Computed values

Task: estimate the r2SCAN, for the best-conducting or the mean polarisation result for HgCa₂ (Pnma) (remark: above a zero of ε1 at 3.25 eV that is too damped to count).
Answer: first plasmon energy E_p (best-conducting or mean polarisation) 7.53 eV

Q: What does r2SCAN give for NaLiO (P63/mmc)?
A: The theoretical density is 2.46 g/cm^3 and the cohesive energy E_c is 3.44 eV/atom.